compound; space group; method; remark; result
Ba2GeSe; Cmcm; r²SCAN+rVV10; -; "degree of elongation of the equilibrium particle shape 1.11; flatness of the equilibrium crystal shape 1.27; relative area of the most exposed facet family in the Wulff construction 59 %; Wulff-shape surface energy Σγ_hkl A_hkl/ΣA_hkl 0.45 J m-2; formation energy of a 5 nm nanoparticle -1.387 eV/atom"
Ba3GeO5; I4/mcm; r²SCAN+rVV10; -; "degree of elongation of the equilibrium particle shape 1.103; flatness of the equilibrium crystal shape 1; relative area of the most exposed facet family in the Wulff construction 41 %; Wulff-shape surface energy Σγ_hkl A_hkl/ΣA_hkl 0.95 J m-2; formation energy of a 5 nm nanoparticle -2.680 eV/atom; degree of sphericity of the equilibrium crystal habit 0.93"
Ti6Co7; R-3m; r2SCAN; -; "degree of elongation of the equilibrium particle shape 1; flatness of the equilibrium crystal shape 1.036; Wulff-shape surface energy Σγ_hkl A_hkl/ΣA_hkl 2.45 J m-2; formation energy of a 5 nm nanoparticle 0.020 eV/atom; degree of sphericity of the equilibrium crystal habit 0.98"
PbFCl-type lanthanum fluorosulfide; -; r2SCAN; -; "degree of elongation of the equilibrium particle shape 1; flatness of the equilibrium crystal shape 1.192; relative area of the most exposed facet family in the Wulff construction 41 %; Wulff-shape surface energy Σγ_hkl A_hkl/ΣA_hkl 0.72 J m-2; formation energy of a 5 nm nanoparticle -3.348 eV/atom; degree of sphericity of the equilibrium crystal habit 0.93"
Mo3C2; R-3c; r2SCAN; -; "degree of elongation of the equilibrium particle shape 1.12; flatness of the equilibrium crystal shape 1; relative area of the most exposed facet family in the Wulff construction 43 %; Wulff-shape surface energy Σγ_hkl A_hkl/ΣA_hkl 2.488 J m-2; formation energy of a 5 nm nanoparticle 0.162 eV/atom; degree of sphericity of the equilibrium crystal habit 0.95"
HfMnSi; Pnma; r2SCAN; -; "degree of elongation of the equilibrium particle shape 1.039; flatness of the equilibrium crystal shape 1.02; relative area of the most exposed facet family in the Wulff construction 36 %; Wulff-shape surface energy Σγ_hkl A_hkl/ΣA_hkl 2.13 J m-2; formation energy of a 5 nm nanoparticle -0.461 eV/atom; degree of sphericity of the equilibrium crystal habit 0.95"
NiOsO4; Cmmm; r2SCAN; with most of the surface rearranged; "degree of elongation of the equilibrium particle shape 1.3; flatness of the equilibrium crystal shape 1.21; relative area of the most exposed facet family in the Wulff construction 51 %; Wulff-shape surface energy Σγ_hkl A_hkl/ΣA_hkl 0.91 J m-2; formation energy of a 5 nm nanoparticle -1.089 eV/atom; degree of sphericity of the equilibrium crystal habit 0.88"
Sc3As2Se; Immm; r2SCAN; -; "degree of elongation of the equilibrium particle shape 1; flatness of the equilibrium crystal shape 1.015; Wulff-shape surface energy Σγ_hkl A_hkl/ΣA_hkl 0.68 J m-2; formation energy of a 5 nm nanoparticle -1.596 eV/atom; degree of sphericity of the equilibrium crystal habit 0.81"
HfSi2O6; C2/c; r2SCAN; -; "degree of elongation of the equilibrium particle shape 1.229; flatness of the equilibrium crystal shape 1.02; relative area of the most exposed facet family in the Wulff construction 44 %; Wulff-shape surface energy Σγ_hkl A_hkl/ΣA_hkl 1.06 J m-2; formation energy of a 5 nm nanoparticle -3.141 eV/atom; degree of sphericity of the equilibrium crystal habit 0.86"
NaTa2N3; P-3m1; r2SCAN; -; "degree of elongation of the equilibrium particle shape 1; flatness of the equilibrium crystal shape 1.171; relative area of the most exposed facet family in the Wulff construction 88 %; Wulff-shape surface energy Σγ_hkl A_hkl/ΣA_hkl 0.98 J m-2; formation energy of a 5 nm nanoparticle -1.000 eV/atom; degree of sphericity of the equilibrium crystal habit 0.83"
Zr3Si2; P4/mbm; r2SCAN; -; "degree of elongation of the equilibrium particle shape 1; flatness of the equilibrium crystal shape 1.03; Wulff-shape surface energy Σγ_hkl A_hkl/ΣA_hkl 2.037 J m-2; formation energy of a 5 nm nanoparticle -0.632 eV/atom; degree of sphericity of the equilibrium crystal habit 0.96"
La3Ni3Al; Cmcm; r²SCAN+rVV10; -; "degree of elongation of the equilibrium particle shape 1.12; flatness of the equilibrium crystal shape 1.029; relative area of the most exposed facet family in the Wulff construction 22 %; Wulff-shape surface energy Σγ_hkl A_hkl/ΣA_hkl 1.16 J m-2; formation energy of a 5 nm nanoparticle -0.165 eV/atom; degree of sphericity of the equilibrium crystal habit 0.96"